Computed values

Task: estimate the r²SCAN ΔSCF on HSE06 geometries result for an O atom (bonded to 2 Hf at 1.94 to 1.98 Å with an angle of 165°; 3.3 Å from the defect's centre; 2.3 Å into the amorphous HfO2 from the interface) at a Ge dangling bond (backed by two Ge and one O) with added F (charge 0; 0.2 Å into the amorphous HfO2 from the interface) in a stack of HfO2 on Ge(001) (remark: atoms' shifts narrowly missed their lab check; one small model of the interface).
Answer: core-level O 1s binding-energy shift (relative to the mean line inside the amorphous HfO2 without the defect) -0.90 eV

Task: estimate the HSE06 ΔSCF on r²SCAN geometries result for the O atom (of those within 4 Å) whose 1s level changes most at an O vacancy holding one H (charge -1; with two electrons trapped on metals) in amorphous oxide with a metal composition of In:Ga:Zn = 2:1:3 (remark: not checked against measurements; a learned potential made the glass; without the cell's charged background, about 0.2 eV higher per unit of positive charge; most sites may ionize in a larger cell; some sites aren't minima in HSE06; some sites include a lasting rearrangement of the glass; most sites are probably less stable than at charge +1).
Answer: core-level O 1s binding-energy shift (relative to its element's mean in the defect-free film, mean over 25 sites) -0.35 eV, core-level O 1s binding-energy shift (relative to its element's mean in the defect-free film, lowest of 25 sites) -1.18 eV, core-level O 1s binding-energy shift (relative to its element's mean in the defect-free film, highest of 25 sites) 0.38 eV, core-level O 1s binding-energy shift (relative to its element's mean in the defect-free film, mean over the 3 sites where it's bonded to 1 In, 1 Ga and 2 Zn) 0.19 eV and core-level O 1s binding-energy shift (relative to its element's mean in the defect-free film, mean over the 5 sites where it's bonded to 1 In and 2 Zn) -0.73 eV